First-principles data

We ran PBE+D3(BJ) on Na₂Cd₃Te₄ (space group P-43m, No. 215) and found that its harmonic average of the effective mass of holes over crystal directions is 0.280 m_e, its VRH shear modulus G is 2.21 GPa, its VRH Young's modulus is 6.48 GPa, its c11 is 40.05 GPa and its c12 is 26.75 GPa.

When Ga₂Al₂P₃As (space group Amm2, No. 38) is calculated with DFT (PBEsol), the harmonic average of the effective mass of holes over crystal directions is 0.238 m_e.

When Zr₃TiO₆Se₂ (space group Pm, No. 6) (pressure: 6 GPa) is calculated with DFT (PBE), the harmonic average of the effective mass of holes over crystal directions is 0.564 m_e.

When BeHgZn₂Te₄ (space group C2, No. 5) (+0.8% equibiaxial strain in (001)) is calculated with DFT (PBEsol), the harmonic average of the effective mass of holes over crystal directions is 0.172 m_e, the E(ε) − E(0) is 0.987 meV atom⁻¹ and the avg. in-plane stress (+ = tension) is 0.748 GPa.